{"compound": "α-cristobalite SiO2(101) with a surface Si-H density of 4.9 nm⁻²", "system": "reaction Si-H* + SiMe3(NMe2) → Si-NMe2* + SiHMe3 (SiMe3(NMe2) = (dimethylamino)trimethylsilane), 1.63 nm² cell, gas at 10 Pa", "method": "transition-state theory on optB88-vdW//r2SCAN+rVV10", "remark": "not checked against measurements", "log10[k_des(product) (s⁻¹)] at 250 °C": 12.3}